PBEsol ΔSCF on r2SCAN+rVV10 geometries run on amorphous Si₃N₄ surface with 4.3 NH₂ and 4.3 NH groups per nm², surface N atom (bonded to H and 2 Si, and to Al of the adsorbate; 1.0 Å below the adsorbate-free surface's top heavy atom) beside intact adsorbed AlEt3, areal coverage of 0.86 per square nanometer (remark: its lab check passed, but had no case like this; one small patch, and a learned potential made the glass; the surface is metastable, as it has a lower form) finished: core-level N 1s binding energy (from the vacuum level of the adsorbate-free surface, calibrated to one measured line) = 402.03 eV, core-level N 1s binding-energy shift (relative to the substrate's own line) = 0.87 eV
PBEsol ΔSCF on r2SCAN+rVV10 geometries run on amorphous SiO2 with 4.1 OH per nm², N atom (in C4H13N2Si; bonded to 2 C and Si; accepting an H bond from O) of the adsorbed product of the step O-H* + SiH(NMe2)3 → O-SiH(NMe2)2* + HNMe2, coverage 0.69 per nm² (remark: its lab check passed, but had no case like this; one small patch, and a learned potential made the glass; the surface is metastable, as it has a lower form; the product may have lower forms) finished: core-level N 1s binding energy (from the vacuum level of the adsorbate-free surface, calibrated to one measured line) = 404.73 eV